Simulation summary

| formula | space group | system | theory | remark | result |
|---|---|---|---|---|---|
| (100) CuAg3 surface | P4/nmm | 4.3 Å film | r2SCAN | - | γ_surf 1.20 J/m² |
| (100) W3Zr3N4 surface | C2 | 15.7 Å film | HSE12s | - | calculated band gap 0.00 eV |
| HfGe5N8 | R-3m | neutral vacancy on the N sublattice (V_N) (next to 3 Ge and 1 Hf), 28-atom cell | AM05 | - | calculated width of the largest electronic gap close to EF 0.967 eV; calculated ε(lowest unoccupied) − ε(highest occupied) 0.000 eV |
| Pd6AgAlGa | Fmm2 | - | r2SCAN | - | enthalpy of formation -0.48 eV/atom |
| Zn6Cd6S9TeSe2 | P31m | - | Stillinger-Weber (force field) | - | Hill shear modulus 37.33 GPa; Hill Young's modulus EH 95.73 GPa; highest Γ-point phonon frequency of the simulation cell 440.2 cm^-1; enthalpy of mixing ΔH_mix from the P3m1 end members Cd2Zn2S3Se and Cd2Zn2S3Te -0.298 meV/atom; Poisson's ratio (Hill) 0.282; longitudinal wave velocity of the polycrystalline aggregate 5.036 km s⁻¹ |
| Al3Pt | Cmcm | - | r2SCAN | - | a-axis length 3.792 angstrom; length of lattice vector b 8.794 angstrom; lattice constant c 7.817 angstrom |
| AgScP2Se6 | P-31c | 2D sheet, 2 layers | HSE06+D3 | - | electron affinity 3.69 eV |
| (110) CrV2Ti surface | P4/mmm | 6.2 Å film | HSE06 | doubtful: it includes the strain energy of another functional's geometry | γ_surf 2.47 J/m² |
| CuAu2Pd5 | I4/mmm | - | rev-vdW-DF2 | - | near-Fermi-level density of states (DOS, window half-width ≈ 0.4 eV) 1.111 states/eV per atom |
| InZn3Ca2 | Cm | - | MACE-MPA-0 (machine-learned potential) | - | wavenumber of the lowest-lying optical phonon at the Brillouin zone centre (negative if imaginary) 61.53 cm^-1 |
| cadmium telluride (CdTe) | Pbca | (010) facet, 9.2 Å film | PBEsol | - | γ_surf 0.18 J/m² |
| AuInSb | F-43m | - | WC | without LO-TO splitting | top zone-centre optical mode 109 cm^-1 |
| ZrNiSi | Imm2 | (100) surface, 9.8 Å film | LDA | doubtful: it includes the strain energy of another functional's geometry | γ_surf 2.55 J/m² |
| (100) Pd8Fe2Sb surface | C2/m | 13.3 Å film | r2SCAN | - | net spin moment 0.76 μB per atom |
| GaIn4BAs6 | P1 | Ge atom occupying a B lattice site (Ge_B), 1 in 4 | HSE06 | doubtful: it includes the strain energy of another functional's geometry | substitution energy E_sub -1.50 eV |
| Cu6Co3Ti2Zr | Fmmm | - | SevenNet-l3i5 (machine-learned potential) | - | Hill shear modulus 24.12 GPa; Hill Young's modulus EH 68.81 GPa; highest Γ-point phonon frequency of the simulation cell 258.4 cm^-1; enthalpy of mixing ΔH_mix from the I4/mmm end members ZrCoCu2 and TiCoCu2 12.52 meV/atom; Poisson's ratio (Hill) 0.426; longitudinal wave velocity of the polycrystalline aggregate 4.851 km s⁻¹ |
| Al7Cu2Y2Ca | R-3m | Cd atom occupying an Al lattice site (Cd_Al) (6-fold site), 1 in 28 | PBEsol | - | substitution energy E_sub 0.50 eV |
| KRb2At3 | P-3m1 | neutral vacancy on the K sublattice (V_K), 24-atom cell | r2SCAN | - | total magnetic moment per cell 0.998 Bohr magnetons; largest atomic spin magnetic moment 0.132 Bohr magnetons |
| MnMg2I6 | P-31m | 2D sheet, 2 layers | r2SCAN+rVV10 | - | calculated band gap 2.75 eV |
| Pb2HgMgAs4 | C2 | - | LDA | - | calculated band gap 0.00 eV |
| Y4SiPTe2 | P2/m | - | HSE06 | - | calculated band gap 0.00 eV |
| (110) ordered CoGa0.5Al0.5 surface | Fm-3m | 6.0 Å film | PBEsol | - | workfunction 4.91 eV |
| Al8CuPt2Rh | P422 | Ni atom occupying a Pt lattice site (Ni_Pt) (next to 8 Al and 2 Cu), 1 in 4 | r2SCAN | - | substitution energy E_sub 1.07 eV |
| (11-20) AuMn2N surface | R-3m | 5.7 Å film | r2SCAN | - | near-Fermi-level density of states (DOS, window half-width ≈ 0.2 eV) 0.564 states/eV per atom; spin polarisation in the vicinity of the Fermi level -9.42 %; largest atomic spin magnetic moment 3.526 Bohr magnetons |
| MnCa2O3 | P-3m1 | Bi atom occupying a Mn lattice site (Bi_Mn), 1 in 4 | DD-RSH-CAM | - | calculated width of the largest electronic gap close to EF 2.315 eV; calculated ε(lowest unoccupied) − ε(highest occupied) 1.585 eV; largest atomic spin magnetic moment 4.669 Bohr magnetons |
| (001) CuPd2 surface | I4/mmm | 11.0 Å film | HSE06 | doubtful: it includes the strain energy of another functional's geometry | γ_surf 1.50 J/m² |
| (110) Al2La3Mg surface | P4/mmm | 10.6 Å film | r2SCAN | - | γ_surf 0.85 J/m² |
| CaPS3 | C2/m | 2D sheet, 2 layers | r2SCAN+D3(BJ) | - | cleavage energy Ecl 0.24 J/m² |
| Bi8In7Hf | C2 | far pair | HSE06 | doubtful: it includes the strain energy of another functional's geometry | pair binding energy (negative = bound) 0.428 eV |
| LaCuAuGe2 | I-4m2 | neutral La interstitial, 25-atom cell, from the pure elements | PET-OMAD-S (machine-learned potential) | - | E_f 2.30 eV |
| Ga4In6As3P5Sb2 | Cm | - | r2SCAN | - | enthalpy of formation -0.30 eV/atom |
| (100) HfBa2Se4 surface | I4/mmm | 7.7 Å film | PET-OMAD-S (machine-learned potential) | - | γ_surf 0.46 J/m² |